We ran mBEEF on ThCr2Si2-type SrCo$_2$Si$_2$(100) (5.8 Å thin film) (remark: doubtful: it includes the strain energy of another functional's geometry) and found that its γ$_{surf}$ is 1.51 J m⁻². We ran r2SCAN+SOC on the (100) surface of Ti4MoC4 (space group I4/m) (13.5 Å film) (remark: doubtful: it includes the strain energy of another functional's geometry) and found that its γ$_{surf}$ is 2.66 J m⁻². We ran HSE06 on the (11-20) surface of CdZn4S2Se3 (space group R3m) (4.0 Å film) and found that its γ$_{surf}$ is 0.28 J m⁻². We ran r2SCAN+SOC on Y$_3$Pt(100) (space group Pnma, #62) (3.5 Å thin film) (remark: doubtful: it includes the strain energy of another functional's geometry) and found that its γ$_{surf}$ is 1.22 J m⁻². We ran GGA-PBEsol on the (010) surface of AuAgSn2 (space group P21/m) (4.3 Å film) and found that its γ$_{surf}$ is 0.67 J m⁻². When the (001) surface of LiO2 (space group Pa-3) (7.2 Å film) is calculated with rev-vdW-DF2 (remark: doubtful: it includes the strain energy of another functional's geometry), the γ$_{surf}$ is 0.14 J m⁻². When HgZn$_2$S$_3$(100) (space group Imm2, #44) (7.8 Å thin film) is calculated with HSE06, the γ$_{surf}$ is 0.34 J m⁻². We ran r2SCAN+SOC on ScZrRuGa(110) (space group P4mm, #99) (11.5 Å thin film) and found that its γ$_{surf}$ is 1.77 J m⁻². We ran SevenNet-l3i5 (machine-learned potential) on Rh$_2$NiAl$_3$(110) (space group P4/mmm, #123) (8.4 Å thin film) and found that its γ$_{surf}$ is 1.60 J m⁻². We ran GGA-PBEsol on HfZr$_2$MoC$_4$(11$\bar{2}$0) (space group R3m, #160) (6.5 Å thin film) and found that its γ$_{surf}$ is 3.22 J m⁻². When the (110) surface of Sr3BeN2O (space group P4/mmm) (7.9 Å film) is calculated with BEEF-vdW (remark: doubtful: it includes the strain energy of another functional's geometry), the γ$_{surf}$ is 0.58 J m⁻². We ran HSE06 on Ti$_8$In(001) (space group I4/mmm, #139) (7.8 Å thin film) (remark: doubtful: it includes the strain energy of another functional's geometry) and found that its γ$_{surf}$ is 1.86 J m⁻². We ran GAM on ordered Zr$_{0.5}$Ti$_{1.5}$VC$_3$(110) (space group C2/m, #12) (8.7 Å thin film) (remark: doubtful: it includes the strain energy of another functional's geometry) and found that its γ$_{surf}$ is 2.00 J m⁻². When the (010) surface of orthorhombic-I HfO2 (space group Pbca) (15.0 Å film) is calculated with WC (remark: doubtful: it includes the strain energy of another functional's geometry), the γ$_{surf}$ is 1.99 J m⁻². We ran r²SCAN on BaSnS$_3$(010) (space group Pnma, #62) (7.9 Å thin film) and found that its γ$_{surf}$ is 0.42 J m⁻². We ran PET-OMat-S (machine-learned potential) on CaCuSn(100) (space group P4/nmm, #129) (11.1 Å thin film) and found that its γ$_{surf}$ is 0.75 J m⁻². We ran GGA-PBEsol on ordered In$_{0.25}$Al$_{0.75}$P$_{0.5}$As$_{0.5}$(010) (space group Cm, #8) (8.0 Å thin film) and found that its γ$_{surf}$ is 0.80 J m⁻². We ran PET-MAD-S 1.6 (machine-learned potential) on Nb$_2$V$_2$C$_3$(001) (space group C2/m, #12) (14.9 Å thin film) and found that its γ$_{surf}$ is 2.46 J m⁻². When Hf$_3$MnIr$_2$(110) (space group P4/mmm, #123) (4.6 Å thin film) is calculated with r²SCAN, the γ$_{surf}$ is 1.74 J m⁻². When Pt$_6$Ni$_5$P(001) (space group Immm, #71) (11.5 Å thin film) is calculated with BEEF-vdW (remark: doubtful: it includes the strain energy of another functional's geometry), the γ$_{surf}$ is 1.81 J m⁻². We ran SG4 on the (101) surface of Ru2CoCuAl2 (space group P4/mmm) (8.3 Å film) (remark: doubtful: it includes the strain energy of another functional's geometry) and found that its γ$_{surf}$ is 2.72 J m⁻². When CdHg$_2$S$_3$(100) (space group I$\bar{4}$m2, #119) (8.3 Å thin film) is calculated with optB88-vdW (remark: doubtful: it includes the strain energy of another functional's geometry), the γ$_{surf}$ is 0.42 J m⁻². When MgTl$_2$Cl$_4$(110) (space group C2/m, #12) (10.8 Å thin film) is calculated with GGA-PBEsol, the γ$_{surf}$ is 0.18 J m⁻². We ran PET-OMat-S (machine-learned potential) on the (010) surface of ZnSnPSb (space group Cc) (12.7 Å film) and found that its γ$_{surf}$ is 0.49 J m⁻².